- orthorhombic ScYN2 (Cmmm, No. 65): MS0 hole mass (harmonic mean over directions) 0.378 m_e
- orthorhombic ZnCa2O3 (Pnma, No. 62): DFT (PBEsol) (remark: doubtful) hole mass (harmonic mean over directions) 5.450 m_e
- LaCuSnS3 (P21/m): DFT (PBEsol) hole mass (harmonic mean over directions) 0.775 m_e, shear modulus (Hill average) 16.06 GPa, Young's modulus (Hill average) 41.97 GPa, Poisson's ratio (Hill average) 0.307, longitudinal speed of sound in a polycrystal 3.370 km/s
- orthorhombic CuGeNO (Pmmn, No. 59): HSE06 hybrid DFT (remark: doubtful) hole mass (harmonic mean over directions) 0.751 m_e
- cubic Ca4Te3O (Pm-3m, No. 221): MS1 hole mass (harmonic mean over directions) 0.817 m_e
- orthorhombic Ag2RbCl3 (Immm, No. 71): DFT (PBEsol) hole mass (harmonic mean over directions) 0.955 m_e, shear modulus (Hill average) 7.73 GPa, Young's modulus (Hill average) 21.22 GPa, Poisson's ratio (Hill average) 0.373, longitudinal speed of sound in a polycrystal 2.953 km/s
- rhombohedral GaIn4AsP4 (R3m, No. 160): r2SCAN meta-GGA hole mass (harmonic mean over directions) 0.161 m_e
- BaRaSe2 (Pmmm), 3 + 3 superlattice: r2SCAN meta-GGA hole mass (harmonic mean over directions) 0.531 m_e
- InAlS3 (C2/m): rVV10 (remark: doubtful) hole mass (harmonic mean over directions) 1.581 m_e
- monoclinic VHfSi2O7 (C2, No. 5): LDA+U (remark: doubtful) hole mass (harmonic mean over directions) 6.275 m_e
- ScSb3Se4Te2 (Pm): rev-vdW-DF2 hole mass (harmonic mean over directions) 0.165 m_e
- LiTiRhSi (F-43m): mTASK (remark: doubtful) hole mass (harmonic mean over directions) 0.846 m_e